| formula | symmetry | system | method | remark | result |
|---|---|---|---|---|---|
| dissociation of InF(NH2)2⁻ into In(NH2)2 and F⁻ in the gas phase | - | - | ωB97M-V//ωB97X-D3(BJ) | not checked against measurements | D(0 K) 2.55 eV |
| H-passivated Si(100)-2×1 with each dimer atom bonded to one H | - | reaction Si-H* + Ru(dmpd)2 → Si-Ru(dmpd)* + Hdmpd (with further changes of bonds; Ru(dmpd)2 = bis(2,4-dimethylpentadienyl)ruthenium), 1.18 nm² of surface per supercell | r2SCAN+rVV10 | other bonds change too | final-state (FS) bond length of the new Ru–Si bond 2.36 angstrom |
| the gas-phase reaction TaI4 → TaI3 + I | - | - | r2SCAN-D4//PBE0-D3(BJ) | - | bond dissociation enthalpy at 298 K 300.9 kJ/mol |
| amorphous mixed oxide of indium, gallium and zinc in the atomic proportions 4:2:3 | - | Ga atom (bonded to 4 O; 3.96 Å from the defect) at interstitial H (charge +1; as a hydroxyl; nearest metals Zn at 2.5 Å, Zn at 2.7 Å, Zn at 2.8 Å, In at 2.9 Å and Ga at 3.6 Å) | HSE06 on r2SCAN geometries | such values missed their lab check; a learned potential made the glass | ⁷¹Ga C_Q -20.4 MHz |
| bare RuAl(110) surface | - | Cl atom (in Cl2Si; bonded to Si) of reacted SiCl4 (split into Cl2Si (on Ru) and 2 × Cl (on Al and Ru)), adsorption density 1.00 nm⁻² | r2SCAN+rVV10 | other products may be lower | internuclear distance of the chlorine-silicon bond 2.05 angstrom; height above the topmost non-hydrogen atom of the adsorbate-free surface 4.0 angstrom |
| gas-phase dissociative electron attachment e⁻ + HtBu-amd → tBu-amd⁻ + H | - | parent molecule: N,N'-di-tert-butylacetamidine | PBE0-D3(BJ)//ωB97X-D3(BJ) | not checked against measurements | thermochemical onset at 0 K 2.19 eV |
| wurtzite ZnO | P63mc | Ag on Zn's site, net spin 1 μB at charge 0 and 0 μB at charge -1 | DD-r2SCAN + one-dimensional multiphonon theory with HSE06 coupling | from an extrapolated curve; near or past the s-wave limit, so it only shows fast capture; depends on where the coupling is taken; such values missed their lab check badly, and real capture can be far faster | direct multiphonon hole capture cross-section at 300 K, charge state -1 1.9e-15 cm² |
| splitting of a free BeCl2 molecule into neutral BeCl and Cl fragments | - | - | ωB97M-V//ωB97X-D3(BJ) | not checked against measurements | bond dissociation energy (BDE) at 0 K 5.67 eV |
| CH3* → CH2* + H* on CH3-precovered Rh(111) (6.0 CH3/nm²) | - | slab area 1.01 × 10⁻¹⁴ cm² per cell | harmonic transition-state theory on r2SCAN+rVV10//rev-vdW-DF2 | the same calculation in rev-vdW-DF2 missed its lab check on clean surfaces' barriers; the search may have missed a lower arrangement of the layer; the slab's lower magnetic state isn't used | base-10 logarithm of the forward reaction rate constant in s⁻¹ at 200 °C 8.3; base-10 logarithm of the forward reaction rate constant in s⁻¹ at 300 °C 9.1; base-10 logarithm of the forward reaction rate constant in s⁻¹ at 400 °C 9.7; log10(k_rev/s⁻¹) at 300 °C, per site at unit coverages 7.5 |
| 3C-SiC | No. 216 | Fe replacing Si (Fe_Si), neutral charge state | HSE06 (partly with r2SCAN force constants) + T-matrix and Boltzmann transport | the same calculation in r2SCAN missed its lab check; may not be converged in the phonon mesh; from a small supercell, whose images affect the defect strongly | concentration of defects at which the phonon thermal conductivity at 300 K falls by 10% 7.2e+18 per cm³; concentration of defects at which the phonon thermal conductivity at 300 K falls by 50% 1.5e+20 per cm³ |
| bare Ru(0001) surface | - | reaction [C2H3O2]* + MoO2Cl2 → Cl* + [C2H3O2]MoO2Cl* at a full inhibitor layer of acetic acid (bound by AcOH → C2H3O2* + ½ H2; 7.6 per nm²), less one molecule per cell,, 1.57 nm² of surface per supercell | rev-vdW-DF2//r2SCAN+rVV10 | not checked against measurements | final-state energy with products adsorbed, relative to reactants at infinite separation -0.61 eV |
| S segregated at the Σ9 (114)[1-10] symmetric tilt grain boundary in fcc Cu | - | replacing Cu at the most compressed boundary site, coverage of one solute atom per 1.08 nm² | DFT-r2SCAN | this method missed its lab check | energy change on moving the solute from a substitutional site in bulk Cu to the segregation site -0.27 eV |
| Gd-substituted m-phase Hf0.5Zr0.5O2 (P21/c) with a Gd cation fraction of 12.5% and a compensating O-vacancy fraction of 3.12% | - | relaxed lattice parameters and positions (zero stress), one Hf14Zr14Gd4O62 SQS, no configurational averaging | DFT-r2SCAN | not checked against measurements | shortest lattice parameter of the pseudocubic cell 5.185 angstrom; length of the middle pseudocubic axis 5.235 angstrom; longest edge of the pseudocubic cell 5.342 angstrom |
| wurtzite Al0.83Sc0.17N with Gd on 16.7% of the cation sites | - | stress-free, one quasi-random Al32Sc8Gd8N48 cell, single domain | DFT-PBEsol | not checked against measurements | piezoelectric stress constant e33 2.20 C/m2; piezoelectric stress constant e31 -0.70 C/m2; piezoelectric stress constant e15 -0.36 C/m2; e31,f -1.97 C/m2 |
| amorphous mixed oxide of indium, gallium and zinc in the atomic proportions 3:2:1 | - | O atom (bonded to 3 In; 2.83 Å from the defect) at an O vacancy holding one H (charge +1; as H on metal; the missing O was bonded to 3 In and 1 Ga; nearest metals In at 1.9 Å, In at 2.2 Å, In at 2.6 Å, Ga at 2.7 Å and In at 3.8 Å) | DFT-r2SCAN | such values missed their lab check; a learned potential made the glass | C_Q (e²qQ/h) of ¹⁷O 5.86 MHz; asymmetry parameter of the nuclear quadrupole interaction 0.13 |
| amorphous mixed oxide of indium, gallium and zinc in the atomic proportions 2:1:2 | - | In atom (neighbours O at 2.07, 2.07, 2.09, 2.21 and 2.41 Å; nearest metal Zn at 2.89 Å; 4.46 Å from the defect) at an O vacancy (charge +1; the missing O was bonded to 1 In and 3 Zn; nearest metals Zn at 1.6 Å, Zn at 1.9 Å, In at 2.5 Å, Zn at 3.2 Å and Zn at 3.5 Å) | HSE06 on r2SCAN geometries | not checked against measurements; a learned potential made the glass; this method's Ga and In couplings were 30 to 70% too small in two measured radicals; the isotropic part lacks core polarization; this form is never the stable one in HSE06 | ¹¹⁵In hyperfine tensor average (Axx + Ayy + Azz)/3 68.2 MHz; principal ¹¹⁵In hyperfine coupling constant of least magnitude 67.0 MHz; intermediate-magnitude principal value of the ¹¹⁵In hyperfine tensor 67.1 MHz; principal hyperfine parameter Aii of ¹¹⁵In (largest in magnitude) 70.5 MHz |